Mn₂Ge [P6₃/mmc], +0.5% (0001) biaxial strain; r²SCAN; out-of-plane strain ε⊥ for the (0001) orientation: -0.091 %
BaBiBO₄ [C2/m]; DFT-LDA; me*: 0.79 mₑ
AgNi₅ [Pmmm], fixed AgCu₅ cell; PBEsol+DMFT; maximum long-time d-shell magnetic moment in the paramagnetic phase: 0.451 μB; instantaneous d-shell moment (maximum over sites): 1.047 μB; quasi-particle mass in units of the bare band mass: 2.785
MgPb₅SSe₅ [P2/m]; HSE (remark: without LO-TO splitting); maximum zone-center phonon frequency (no LO-TO splitting): 209 1/cm
ordered Ga₀.₅Al₀.₅P₀.₂₅Sb₀.₇₅ [Pmm2], fixed Ga₂Al₂PAs₃ cell; HISS; computed bandgap: 0.98 eV
GaAl₅N₆ [P31m]; r²SCAN (remark: without LO-TO splitting); maximum zone-center phonon frequency (no LO-TO splitting): 738 1/cm
CrMn₂Pd [Fm3̄m]; DFT-LDA (remark: doubtful); electronic DOS in a window of about ±0.2 eV centered on the Fermi energy: 1.220 states/eV per atom; mean magnitude of the group velocity on the Fermi surface: 2.205 10⁵ m/s; electron spin polarization in an energy window around EF: -40.28 %; largest local spin magnetic moment μ_spin: 2.518 μB
NaPS₂ [C2/c]; GGA-PBEsol; me*: 0.44 mₑ
ScRhNiHg [F4̄3m]; PET-OMat-S (machine-learned potential); incompressibility: 132 GPa
Hf₂OSe [P6₃/mmc]; SevenNet-0 (machine-learned potential) (remark: doubtful: it relaxed to a cell whose proportions differ from the given one's by over 8%); formation energy per atom: -1.66 eV/atom
NbS₂ [P6₃/mmc]; vdW-DF3-opt1; mean atomic volume: 18.6 Å³/atom
brownmillerite Sr2In2O5 [Ima2], +2% uniaxial strain along [001], other dimensions held; HSE; computed lowest direct bandgap: 2.315 eV